Computed values

Formula & Symmetry & System & Method & Hydrogen–sulfur bond distance in the defect center [angstrom] \\
\hline
tungstenite (tungsten disulfide) & P6$_{3}$/mmc & interstitial hydrogen, 2H polytype, lattice fixed to experiment, defect charge -1, point group Cs & PBEsol & 1.562 \\